hybrid DFT (HSE06) predicts that Ca on Al's site next to Ca on Al's site in wurtzite AlN [P63mc] (charge +1, spin 3/2, about C1 symmetry, nucleus: N with 3 Al at 1.90 to 1.94 Å and 1 Ca at 2.22 Å, 3.82 Å from the atom with the most spin) (remark: the ground state is unsure) has an isotropic hyperfine parameter A$_{iso}$ of ¹⁴N of 7.69 MHz, a ¹⁴N dipolar HFCC A$_{dip}$ (A∥ = A$_{iso}$ + 2A_dip) of 11.9 MHz, a ¹⁴N NQCC of 5.20 MHz, a quadrupole asymmetry parameter of 0.02, a Voronoi spin population of the atom of 0.755 electrons and an integrated s spin density inside the atomic PAW sphere of 0.018 electrons.

DFT (r2SCAN) gives an O atom (neighbours In at 2.03 Å (which has 5 O), In at 2.11 Å (5 O), In at 2.19 Å (4 O); 2.59 Å from the defect) at an O vacancy (charge +2; the missing O was bonded to 3 In; nearest metals In at 2.3 Å, In at 2.5 Å, In at 2.8 Å, In at 3.0 Å and In at 3.1 Å) in amorphous mixed oxide of indium, gallium and zinc in the atomic proportions 4:1:1 (remark: such values missed their lab check; a learned potential made the glass) an electric quadrupole coupling constant C_Q of the O-17 nucleus of 4.82 MHz and a η (EFG) of 0.47.